Computed values

SnMgY2C (space group #123) | DFT (r2SCAN) | N_4d(E_F) of Y in states/(eV·Y atom): 0.15 | N_5s(E_F) of Sn in states/(eV·Sn atom): 0.002 | N_5p(E_F) of Sn in states/(eV·Sn atom): 0.083 | N_2p(E_F) of C in states/(eV·C atom): 0.064
PtRh3La6 (space group #11) | DFT (r2SCAN) | N_5d(E_F) of La in states/(eV·La atom): 0.79 | N_4f(E_F) of La in states/(eV·La atom): 0.074 | N_4d(E_F) of Rh in states/(eV·Rh atom): 0.14 | N_5d(E_F) of Pt in states/(eV·Pt atom): 0.10
Sn3Rh4La2Ge (space group #115) | DFT (r2SCAN) | N_5d(E_F) of La in states/(eV·La atom): 0.77 | N_4f(E_F) of La in states/(eV·La atom): 0.090 | N_4d(E_F) of Rh in states/(eV·Rh atom): 0.50 | N_5s(E_F) of Sn in states/(eV·Sn atom): 0.054 | N_5p(E_F) of Sn in states/(eV·Sn atom): 0.41 | N_4s(E_F) of Ge in states/(eV·Ge atom): 0.028
Ga3Mg6Ba2 (space group #189) | DFT (r2SCAN) | N_5d(E_F) of Ba in states/(eV·Ba atom): 0.83 | N_4s(E_F) of Ga in states/(eV·Ga atom): 0.022 | N_4p(E_F) of Ga in states/(eV·Ga atom): 1.23
Al5Co6Hf (space group #65) | DFT (r2SCAN) | N_5d(E_F) of Hf in states/(eV·Hf atom): 0.20 | N_3d(E_F) of Co in states/(eV·Co atom): 0.29 | N_3p(E_F) of Al in states/(eV·Al atom): 0.12
beta-CaCu (space group Pnma) | DFT (r2SCAN) | N_3d(E_F) of Ca in states/(eV·Ca atom): 0.43 | N_3d(E_F) of Cu in states/(eV·Cu atom): 0.054
MgNiRuGa (space group Pmmm) | DFT (r2SCAN) | N_3d(E_F) of Ni in states/(eV·Ni atom): 0.33 | N_4d(E_F) of Ru in states/(eV·Ru atom): 0.69 | N_4s(E_F) of Ga in states/(eV·Ga atom): 0.018 | N_4p(E_F) of Ga in states/(eV·Ga atom): 0.16
Hf6ON (space group #148) | DFT (r2SCAN) | N_5d(E_F) of Hf in states/(eV·Hf atom): 0.43 | N_2p(E_F) of O in states/(eV·O atom): 0.036 | N_2p(E_F) of N in states/(eV·N atom): 0.055
Au2BaAs2 (space group #11) | DFT (r2SCAN) | N_5d(E_F) of Ba in states/(eV·Ba atom): 0.21 | N_5d(E_F) of Au in states/(eV·Au atom): 0.19 | N_4s(E_F) of As in states/(eV·As atom): 0.029 | N_4p(E_F) of As in states/(eV·As atom): 0.62
FeZr5Sb3 (space group #193) | DFT (r2SCAN) | N_4d(E_F) of Zr in states/(eV·Zr atom): 0.78 | N_3d(E_F) of Fe in states/(eV·Fe atom): 0.33 | N_5s(E_F) of Sb in states/(eV·Sb atom): 0.009 | N_5p(E_F) of Sb in states/(eV·Sb atom): 0.089
HfRhCuSn (space group F-43m) | DFT (r2SCAN) | N_5d(E_F) of Hf in states/(eV·Hf atom): 0.42 | N_4d(E_F) of Rh in states/(eV·Rh atom): 0.27 | N_3d(E_F) of Cu in states/(eV·Cu atom): 0.079 | N_5s(E_F) of Sn in states/(eV·Sn atom): 0.007 | N_5p(E_F) of Sn in states/(eV·Sn atom): 0.10
MgAg2Ga (space group P4/mmm) | DFT (r2SCAN) | N_4d(E_F) of Ag in states/(eV·Ag atom): 0.040 | N_4s(E_F) of Ga in states/(eV·Ga atom): 0.13 | N_4p(E_F) of Ga in states/(eV·Ga atom): 0.40
LiScMgPt (space group F-43m) | DFT (r2SCAN) | N_3d(E_F) of Sc in states/(eV·Sc atom): 1.74 | N_5d(E_F) of Pt in states/(eV·Pt atom): 0.19
Sc4As3S (space group #65) | DFT (r2SCAN) | N_3d(E_F) of Sc in states/(eV·Sc atom): 0.38 | N_4s(E_F) of As in states/(eV·As atom): 0.001 | N_4p(E_F) of As in states/(eV·As atom): 0.059 | N_3p(E_F) of S in states/(eV·S atom): 0.042
BaPt4Sn4 (space group P42/n) | DFT (r2SCAN) | N_5d(E_F) of Ba in states/(eV·Ba atom): 0.42 | N_5d(E_F) of Pt in states/(eV·Pt atom): 0.19 | N_5s(E_F) of Sn in states/(eV·Sn atom): 0.037 | N_5p(E_F) of Sn in states/(eV·Sn atom): 0.31
In2Pt5Pd5 (space group #12) | DFT (r2SCAN) | N_4d(E_F) of Pd in states/(eV·Pd atom): 0.74 | N_5d(E_F) of Pt in states/(eV·Pt atom): 1.03 | N_5s(E_F) of In in states/(eV·In atom): 0.081 | N_5p(E_F) of In in states/(eV·In atom): 0.16